4H-SiC (P6_3mc), Ti_{Si}-O_{i} associate, 4H polytype, charge +1, spin 1/2, on the quasi-cubic site of Si, about Cs symmetry, nucleus: Si with 4 C at 1.87 to 1.91 Å, 4.75 Å from the atom with the most spin | r²SCAN on HSE06 geometries (remark: the isotropic part lacks core polarization) | ²⁹Si isotropic hf coupling (A_xx + A_yy + A_zz)/3: -18.1 MHz | axial spin-dipolar term b of the ²⁹Si A-tensor (A∥ = a_iso + 2b): -3.35 MHz